amorphous Al2O3 with a surface OH density of 7.2 nm⁻², F atom (bonded to Si, and to Al of the surface) of intact adsorbed SiMe3F, surface concentration Γ = 0.90 nm⁻²; r2SCAN ΔSCF on r2SCAN+rVV10 geometries (remark: its lab check passed, but had no case like this; one small patch, and a learned potential made the glass; the surface is metastable, as it has a lower form); F 1s core-level binding energy (CLBE, from the surface's pre-adsorption vacuum level, aligned to one measured peak): 692.71 eV
zinc-blende GaAs (F-43m), Si on As's site next to a vacancy of As, charge 0; r2SCAN (remark: such values missed their lab check, which had only other elements; one k-point can split like atoms by about 0.3 eV); initial-state shift in Ga 2p core-electron binding energy (ΔCEBE) from its perfect-crystal value, for a single atom 4.2 Å from the defect center: -0.34 eV
gas-phase reaction cyclo[C(CCH)CHCHCHCHCH] → cyclo[C(CCH)CHCHCCHCH] + H; CCSD(T)//PBE0-D3(BJ) (remark: not checked against measurements); reaction enthalpy at 298 K: 472.1 kJ mol⁻¹
N2 interstitial in amorphous In-Zn oxide with a cation ratio of In:Zn = 1:1, electron chemical potential at the CBM, N2 gas reservoir; DD-PBE0 (remark: a learned potential made the glass; not checked against measurements; without dispersion); standard deviation σ of ΔE_f(q = 0) over sites adjoining voids: 0.56 eV
perovskite SrHfO3:Ca (6 Ca_Sr per 8 f.u.), one stress-free quasi-random supercell, space group: P21/m, pseudocubic axes: a ≤ b ≤ c, single domain, temperature: 0 K, strain: fixed; LDA (remark: not checked against measurements); differential permittivity along a averaged over fields from −1 to +1 MV/cm: 35.4; polarization change ΔP along a under an applied field of 1 MV/cm: 3.05 μC/cm2; volumetric energy density on charging to 1 MV cm⁻¹ along a: 1.52 J/cm³
clean tungsten (110) surface, reaction C2H3O2* + NH3 → AcOH + NH2* at a full inhibitor layer of acetic acid (bound by AcOH → C2H3O2* + ½ H2; 7.4 per nm²), in-plane cell area 1.48 nm², pressure of the gas 10 Pa; transition-state theory on optB88-vdW//r2SCAN+rVV10 (remark: r2SCAN+rVV10 missed its lab check on layers' densities and losses; the loss may only thin the layer); base-10 logarithm of the per-site net rate in s⁻¹ at 150 °C, assuming no competing reactions: -17.4; base-10 logarithm of the per-site net rate in s⁻¹ at 250 °C, assuming no competing reactions: -13.9; base-10 logarithm of the per-site net rate in s⁻¹ at 350 °C, assuming no competing reactions: -11.5; base-10 logarithm of the per-site net rate in s⁻¹ at 450 °C, assuming no competing reactions: -9.7
perovskite CaTiO3:Sn (7 Sn_Ti per 8 f.u.), single SQS, zero stress, space group P-1; r2SCAN+rVV10 (remark: not checked against measurements); Sn effective coordination number: 6; maximum atomic displacement of Sn relative to its ideal position: 0.00 angstrom; average bond length d_av of Ti: 1.979 angstrom; minimum first-shell bond length R_min of Ti: 1.976 angstrom; Ti effective coordination number: 6; maximum atomic displacement of Ti relative to its ideal position: 0.00 angstrom
amorphous oxide with a metal composition of In:Ga:Zn = 5:1:6, In atom (bonded to 4 O and 1 H; to 5 O without the defect; 2.00 Å from the defect) at an O vacancy holding one H (charge -1; as H on metal; the missing O was bonded to 2 In and 2 Zn; nearest metals Zn at 1.9 Å, In at 2.1 Å, In at 2.1 Å, Zn at 2.5 Å and In at 3.2 Å); r2SCAN (remark: not checked against measurements; a learned potential made the glass; it may ionize in a larger cell; metals trap two of the electrons, and in HSE06 such forms are almost never as stable as charge +1; without the cell's charged background, about 0.2 eV higher per unit of positive charge; with the core hole its sign may differ); initial-state chemical shift of the In 1s binding energy from its mean in the defect-free film: 0.90 eV; In 1s BE shift (initial state only, same atom, defective minus pristine): 0.58 eV
amorphous oxide with a metal composition of In:Ga:Zn = 2:3:1, Ga atom (neighbours O at 1.81, 1.82 and 1.83 Å; nearest metal Ga at 2.75 Å; 1.76 Å from the defect) at an O vacancy (charge +1; the missing O was bonded to 2 Ga and 1 Zn; nearest metals Ga at 1.8 Å, Ga at 1.8 Å, Zn at 2.7 Å, Ga at 3.5 Å and Zn at 3.5 Å); LAK on r2SCAN geometries (remark: not checked against measurements; a learned potential made the glass; the isotropic part lacks core polarization; this form is never the stable one in HSE06); isotropic hyperfine parameter for ⁶⁹Ga: 612 MHz; principal hyperfine parameter A_ii(⁶⁹Ga), smallest by absolute value: 555 MHz; ⁶⁹Ga hyperfine principal value (intermediate in magnitude): 559 MHz; ⁶⁹Ga hyperfine principal value (largest in magnitude): 723 MHz
the reaction AlH(CH3)Cl* → Al(CH3)Cl* + H* on Al/Ir-terminated IrAl(110); harmonic transition-state theory on RPBE//rev-vdW-DF2 (remark: no saddle was found on the path); log10 of the reverse rate constant in s⁻¹ at 300 °C, per site at unit coverages: 11.7; base-10 logarithm of the reactive sticking coefficient at 300 °C: 0.0
Ir(111) with one fcc-bound O atom per four top-layer Ir atoms (2×2 periodicity), C atom (bonded to 3 H and Pt; 4.3 Å above the adsorbate-free surface's top heavy atom; one of 2 alike) of intact adsorbed Pt(MeCp)Me3, surface concentration Γ = 0.98 nm⁻²; r2SCAN ΔSCF on r2SCAN+rVV10 geometries (remark: not checked against measurements; a charge-transfer final state, so the main line may lie higher); C 1s binding energy plus the adsorbate-free surface's work function, minus the 1s binding energy of C bonded to 3 H and Pt in gas-phase Pt(MeCp)Me3: 0.43 eV; final-state (screening) part of the C 1s shift (relative to C bonded to 3 H and Pt in gaseous Pt(MeCp)Me3, after adding the adsorbate-free surface's work function): -1.43 eV
bond scission of adsorbed CH2CHC(C)O that gives CHCHC(C)O* and H* on ruthenium (10-15); RPBE//rev-vdW-DF2 (remark: not checked against measurements); reaction energy for separately adsorbed reactants and products: 0.34 eV
polar o-ZrO2 with 12.5% of the cations replaced by Sn, fully relaxed, single Zr28Sn4O64 SQS; PBEsol (remark: not checked against measurements); lattice constant a: 5.273 angstrom; b-axis length: 5.046 angstrom; c: 5.077 angstrom
hydroxylated monoclinic ZrO2(-111) with 4.5 bridging OH nm⁻², reaction O-H* + Ru(EtCp)2 → O-Ru(EtCp)* + EtCpH (Ru(EtCp)2 = bis(ethylcyclopentadienyl)ruthenium) at a full inhibitor layer of acetylacetone (enol) (bound by Hacac + OH* → C5H7O2* + H2O; 3.0 per nm²), less one molecule per cell,, 1.33 nm² of surface per supercell; r2SCAN+rVV10 (remark: not checked against measurements; the reference layer relaxed to a lower form); reaction energy to the adsorbed products, relative to the separated reactants: 1.11 eV; energy of the separated products relative to the separated reactants: 1.26 eV
4H-SiC, vacancy–vacancy complex (Vac_C–Vac_Si), 4H polytype, charge 0, spin 1, on the hexagonal site of Si and the quasi-cubic site of C, about Cs symmetry, nucleus: C with 3 Si at 1.83 Å, with the most spin, mean of 3 alike; HSE06 (remark: the ground state is unsure); ¹³C Fermi contact term a: 68.5 MHz; axial component b of the carbon-13 hyperfine tensor (A∥ = a + 2b): 23.0 MHz; Voronoi spin population of the atom: 0.532 electrons; l = 0 projected spin population in the atom's PAW sphere: 0.028 electrons; p contribution to the site's PAW-sphere spin magnetisation: 0.264 electrons
HfZrO4 (#7), C–Sr complex (C_O–Sr_Hf), polar orthorhombic phase, alternating Hf and Zr (001) planes, +4 charge state, 3-fold coordinated O site, C1 symmetry; HSE06 at r2SCAN's lattice (remark: the structure changed as it relaxed); average distance between the defect C atom and 3 neighboring O atoms: 1.273 angstrom
Cu2O(100) with bridging OH at an areal density of 5.6/nm², standing in for copper's native oxide, reaction C3H9OSi* + H2 → C3H10OSi + H* at a full inhibitor layer of (dimethylamino)trimethylsilane (bound by SiMe3(NMe2) + H* → SiC3H9* + C2H7N; 2.8 per nm²), 1.43 nm² of surface per supercell; r2SCAN+rVV10; H–O separation at the saddle point for the bond that forms: 1.55 angstrom; H–Cu separation at the saddle point for the bond that forms: 1.54 angstrom; transition-state distance of the cleaved H-H bond: 0.90 angstrom; O-Cu interatomic distance at the TS geometry (shorter of two bonds broken in the reaction): 1.83 angstrom; oxygen–copper distance in the transition state for the longer of the two such bonds broken in the reaction: 3.07 angstrom; TS imaginary frequency (lower bound): 80 cm-1
N2 adsorbed on bare NiAl(110), coverage 1.08 per nm², intact; vdW-DF2 (remark: the same calculation in r2SCAN+rVV10 missed its lab check); energy of adsorption, negative when adsorption is favorable: 0.09 eV
Rh (#225), substitutional Ti on the Rh site at the 1/2⟨110⟩ 60° dislocation, 1/2⟨110⟩(111) slip system, dislocation line along ⟨110⟩, one defect every 8.0 Å along the dislocation; RPBE on PBEsol geometries (remark: the same calculation in r2SCAN missed its lab check in other metals); binding energy to the dislocation (positive = attractive): 0.25 eV
TaC (#225), Al substitutional on C, rich limits from the elemental reference phases or the onset of spontaneous vacancy formation, neglecting secondary compound phases; optB86b-vdW on r2SCAN geometries (remark: not checked against measurements); Al impurity formation energy in the Ta-rich limit, referenced to bulk Al: 5.00 eV; Al impurity formation energy in the C-rich limit, referenced to bulk Al: 5.60 eV
Si, Zn–Cu complex (Zn_Si–Cu_i), energetically preferred configuration in each charge state; DD-r2SCAN; Ω_rel for q = -1 with E_F at the valence-band maximum: 6.2 Å3; trace of the relaxation volume tensor for q = -1, E_F at the CBM: 9.0 Å3; dE_f/dε_∥ ((001) biaxial strain, tension positive, charge state -1, E_F = E_VBM): -49 meV/%; lowest slope of formation energy vs. tensile strain among defect orientations, uniaxial stress along [110], charge -1, Fermi level at the valence band maximum: -33 meV/%; max ∂E_form/∂ε for [110] uniaxial stress, tension positive, maximum taken over orientations, charge state q = -1, ε_F = VBM: -13 meV/%
Cu/Re/Cu via interface, fcc Cu(111) on both sides, with 4 atomic planes of hcp Re(0001), layers given from bottom to top, coincidence supercell of 16:13:16 surface cells, strain ≤ 1.1%, close-packed directions rotated by 14° then 14° from one crystal to the next, both leads in the same orientation; r2SCAN (remark: an idealized interface); out-of-plane separation Δz between adjacent Re and upper Cu layers: 2.30 angstrom; minimum interatomic distance d(Re–Cu) from the Re to the upper Cu: 2.51 angstrom
gaseous tetraisopropoxohafnium (Hf(OiPr)4), Hf atom (bonded to 4 O), free gas-phase molecule; PBEsol ΔSCF on r2SCAN+rVV10 geometries (remark: its lab check passed, but lacked some of these elements; its calibration, in a metal, may not carry over; less sure for a transition metal in a compound); Hf 4f7/2 core-electron binding energy (CEBE) relative to vacuum after calibration to a single measured line: 20.90 eV
β-Si3N4 (P63/m), Se on N's site, on the N site with 3 Si neighbours at a mean 1.74 Å, net spin 1 μB at charge -2 and 0 μB at charge -3; HISS (remark: it has rearranged away from the named sites; one charge is never the lowest (negative U); one vibration describes it poorly; such values missed their lab check); Huang–Rhys factor on the q = -2 potential energy surface, starting from the q = -3 structure: 46; energy of the effective phonon mode at charge -2, 1D configuration coordinate for the -2/-3 transition: 30 meV; Huang–Rhys factor on the q = -3 potential energy surface, starting from the q = -2 structure: 31; energy of the effective phonon mode at charge -3, 1D configuration coordinate for the -2/-3 transition: 32 meV; full width at half maximum of the emission band at 0 K for hole capture at charge -3: 0.47 eV
GaN, F in an interstitial position, charge 0, spin 1/2, about Cs symmetry, nucleus: Ga with 4 N at 1.96 to 1.97 Å, 2.63 Å from the atom with the most spin; DD-PBE0 on HSE06 geometries (remark: this charge is never the stable one; the isotropic part lacks core polarization); A_iso(⁶⁹Ga): -33.8 MHz; dipolar hyperfine coupling T(⁶⁹Ga) (A∥ = A_iso + 2T): 1.01 MHz
SiO2/Si(001), Si dangling bond (backed by three Si, a centre of the Pb family) near the interface, 0.9 Å into the Si from interface 1, total charge +1, reaction: Si-H + H on an anion → bare Si + H2; HISS (remark: one path at one site in one model; the H2 is bound to the site; may include a change elsewhere in the stack; the same calculation in HSE06 missed its lab check); reverse activation energy: 0.57 eV
single adatom of Mo at a step of type A (square microfacet) on Co(0001); r2SCAN+rVV10 (remark: this method missed its lab check on metal adatoms; functionals disagree on its spin); step-foot adsorption energy, E_ads = E(slab+atom) − E(slab) − E(atom): -4.136 eV
gas-phase dissociative ionization e⁻ + As(NMe2)2 → As(NMe2) + NMe2⁺ + 2 e⁻; CCSD(T)//ωB97X-D3(BJ) (remark: not checked against measurements; a ground state's spin is unsure; the ion is taken intact, though it has a lower isomer); 0 K thermochemical limit for the reaction: 11.32 eV
reaction AlH(N(CH3)2)2* → Al(N(CH3)2)2* + H* on Al/Rh-terminated RhAl(110); harmonic transition-state theory on optB88-vdW//rev-vdW-DF2 (remark: the same calculation in rev-vdW-DF2 missed its lab check on barriers); base-10 logarithm of the forward reaction rate constant in s⁻¹ at 200 °C: 12.4; base-10 logarithm of the forward reaction rate constant in s⁻¹ at 300 °C: 12.8; base-10 logarithm of the forward reaction rate constant in s⁻¹ at 400 °C: 13.0; log10 of the reverse rate constant in s⁻¹ at 300 °C, per site at unit coverages: 13.1; base-10 logarithm of the reactive sticking coefficient at 300 °C: 0.0
hydroxylated (101) face of α-cristobalite SiO2 with 4.9 OH nm⁻² present as single silanols, band of the antisymmetric Hf-Cl stretch of Cl bonded to Hf (the lower in wavenumber of 2 such; one mode per cell) at the reacting site after the step Hf-O-H* + HfCl4 → Hf-O-HfCl3* + HCl (earlier: HfCl4 binds at O-H and loses Cl as HCl, then H2O replaces the grafted group's Cl with OH, releasing HCl (three times)), computational cell 1.6 nm² in area; r2SCAN+rVV10 (remark: not checked against measurements; the product may have lower forms; less sure, as it couples to atoms that were held); surface-normal component of the infrared intensity per cell: 0.4 km/mol
Ge (#227), tensile axis [111], superimposed isotropic tension held at 2 GPa, remaining stresses relaxed, with the hydrostatically expanded crystal as the stress and strain reference; r2SCAN (remark: not checked against measurements); theoretical tensile strength, taken at the first true-stress peak: 12.2 GPa; engineering strain corresponding to the ideal tensile strength: 16 %
wurtzite ZnO (P63mc), vacancy of Zn next to interstitial H, charge 0, spin 1/2, about C1 symmetry, nucleus: Zn with 4 O at 1.93 to 2.01 Å, 2.01 Å from the atom with the most spin; r2SCAN on HSE06 geometries (remark: the isotropic part lacks core polarization); a_iso(⁶⁷Zn): -17.6 MHz; axial hyperfine parameter b(⁶⁷Zn) (where A∥ = a + 2b): 2.63 MHz